formula; space group; case; functional; remark; highest phonon wavenumber at q = 0 (without LO–TO splitting) [cm-1]
In2Al5As4Bi3; R3m; at the lattice parameters of In2Al5As4Sb3; PET-MAD-S 1.6 (machine-learned potential); without LO-TO splitting; 377